Calculated properties

formula  space group  method  mean distance from the Zn site to its 4 nearest neighbours [Å]
LaGaZn  C2/m  r2SCAN  2.743